First-principles data

With r2SCAN, we obtain for B8Ge2Y5 (P4/mbm) an interband contribution to ε2 at 3 eV of 11 and an interband contribution to ε2 at 5 eV of 8.9.

Calculations on AlCoCuV (F-43m) with r2SCAN yield an interband contribution to ε2 at 0.5 eV of 51, an interband contribution to ε2 at 0.75 eV of 54, an interband contribution to ε2 at 1 eV of 55, an interband contribution to ε2 at 1.25 eV of 37, an interband contribution to ε2 at 1.5 eV of 27 and an interband contribution to ε2 at 2 eV of 17.

Calculations on Au2MgPd5 (I4/mmm) with r2SCAN yield an interband contribution to ε2 at 0.5 eV of 47, an interband contribution to ε2 at 0.75 eV of 38, an interband contribution to ε2 at 1 eV of 32, an interband contribution to ε2 at 1.25 eV of 28, an interband contribution to ε2 at 1.5 eV of 23 and an interband contribution to ε2 at 2 eV of 14.

Calculations on BPrPt3 (P4mm) with r2SCAN yield an interband contribution to ε2 at 0.5 eV of 8.2, an interband contribution to ε2 at 0.75 eV of 18, an interband contribution to ε2 at 1 eV of 36, an interband contribution to ε2 at 1.25 eV of 39, an interband contribution to ε2 at 1.5 eV of 36 and an interband contribution to ε2 at 2 eV of 35.

Calculations on Fe4Co (I4/m) with r2SCAN yield an interband contribution to ε2 at 3 eV of 16 and an interband contribution to ε2 at 5 eV of 5.8.

With r2SCAN, we obtain for SnZn2 (Cmcm) an interband contribution to ε2 at 0.5 eV of 101, an interband contribution to ε2 at 0.75 eV of 86, an interband contribution to ε2 at 1 eV of 69, an interband contribution to ε2 at 1.25 eV of 65, an interband contribution to ε2 at 1.5 eV of 60 and an interband contribution to ε2 at 2 eV of 30.

Calculations on LiMg2Tl (Fm-3m) with r2SCAN yield an interband contribution to ε2 at 0.5 eV of 21, an interband contribution to ε2 at 0.75 eV of 4.1, an interband contribution to ε2 at 1 eV of 30, an interband contribution to ε2 at 1.25 eV of 36, an interband contribution to ε2 at 1.5 eV of 38 and an interband contribution to ε2 at 2 eV of 60.

With r2SCAN, we obtain for Ag5Sr4Zn2 (P2/m) an interband contribution to ε2 at 0.5 eV of 77, an interband contribution to ε2 at 0.75 eV of 41, an interband contribution to ε2 at 1 eV of 27, an interband contribution to ε2 at 1.25 eV of 22, an interband contribution to ε2 at 1.5 eV of 16 and an interband contribution to ε2 at 2 eV of 11.

Calculations on MoPt2Ge3 (Pmc21) with r2SCAN yield an interband contribution to ε2 at 0.5 eV of 19, an interband contribution to ε2 at 0.75 eV of 13, an interband contribution to ε2 at 1 eV of 13, an interband contribution to ε2 at 1.25 eV of 17, an interband contribution to ε2 at 1.5 eV of 21 and an interband contribution to ε2 at 2 eV of 20.

With r2SCAN, we obtain for As2Cu4Y (P42/mnm) an interband contribution to ε2 at 3 eV of 14 and an interband contribution to ε2 at 5 eV of 8.0.

Calculations on Rh4Ti5W (P4/mmm) with r2SCAN yield an interband contribution to ε2 at 3 eV of 18 and an interband contribution to ε2 at 5 eV of 13.

Calculations on N3Sc2Ti2 (C2/m) with r2SCAN yield an interband contribution to ε2 at 3 eV of 7.9 and an interband contribution to ε2 at 5 eV of 5.8.

Calculations on B2 BePd with r2SCAN yield an interband contribution to ε2 at 3 eV of 9.3 and an interband contribution to ε2 at 5 eV of 4.5.

Calculations on Mg2Pd3In (P-3m1) with r2SCAN yield an interband contribution to ε2 at 3 eV of 6.0 and an interband contribution to ε2 at 5 eV of 5.1.

With r2SCAN, we obtain for BFe2PSc (I4mm) an interband contribution to ε2 at 0.5 eV of 40, an interband contribution to ε2 at 0.75 eV of 32, an interband contribution to ε2 at 1 eV of 28, an interband contribution to ε2 at 1.25 eV of 27, an interband contribution to ε2 at 1.5 eV of 23 and an interband contribution to ε2 at 2 eV of 18.

With r2SCAN, we obtain for Ge4Sr3 (Immm) an interband contribution to ε2 at 3 eV of 15 and an interband contribution to ε2 at 5 eV of 5.9.

Calculations on Ge2SSc3 (Immm) with r2SCAN yield an interband contribution to ε2 at 0.5 eV of 33, an interband contribution to ε2 at 0.75 eV of 21, an interband contribution to ε2 at 1 eV of 14, an interband contribution to ε2 at 1.25 eV of 16, an interband contribution to ε2 at 1.5 eV of 15 and an interband contribution to ε2 at 2 eV of 11.

Calculations on PdRu5V4 (P4/mmm) with r2SCAN yield an interband contribution to ε2 at 0.5 eV of 84, an interband contribution to ε2 at 0.75 eV of 64, an interband contribution to ε2 at 1 eV of 59, an interband contribution to ε2 at 1.25 eV of 49, an interband contribution to ε2 at 1.5 eV of 46 and an interband contribution to ε2 at 2 eV of 42.

Calculations on Pt3Rh2Ru4 (C2/m) with r2SCAN yield an interband contribution to ε2 at 3 eV of 18 and an interband contribution to ε2 at 5 eV of 4.8.

With r2SCAN, we obtain for Mg2Pd8Zr (C2/m) an interband contribution to ε2 at 0.5 eV of 64, an interband contribution to ε2 at 0.75 eV of 44, an interband contribution to ε2 at 1 eV of 40, an interband contribution to ε2 at 1.25 eV of 35, an interband contribution to ε2 at 1.5 eV of 28 and an interband contribution to ε2 at 2 eV of 23.

Calculations on Ga2MnRu3 (Cmmm) with r2SCAN yield an interband contribution to ε2 at 0.5 eV of 63, an interband contribution to ε2 at 0.75 eV of 63, an interband contribution to ε2 at 1 eV of 58, an interband contribution to ε2 at 1.25 eV of 28, an interband contribution to ε2 at 1.5 eV of 19 and an interband contribution to ε2 at 2 eV of 15.

Calculations on Fe2Si2U (I4/mmm) with r2SCAN yield an interband contribution to ε2 at 3 eV of 12 and an interband contribution to ε2 at 5 eV of 8.8.

With r2SCAN, we obtain for AgHf2 (I4/mmm) an interband contribution to ε2 at 3 eV of 20 and an interband contribution to ε2 at 5 eV of 6.1.

With r2SCAN, we obtain for double perovskite Ba2DyO6Re an interband contribution to ε2 at 3 eV of 0.11 and an interband contribution to ε2 at 5 eV of 4.9.